compound; symmetry; functional; energy of mixing from AlB2N3 and AlGa2N3 in the P3m1 structure [meV/atom]
AlGaBN3; Pm; GGA-PBEsol; 91.67